First-principles data

corundum-type diindium trioxide(0001) surface, slab thickness = 9.7 Å / HSE06@PBE / E_vac − E_VBM 7.69 eV [experiment: In2O3 (Ia-3): ionisation energy = 8.15 eV]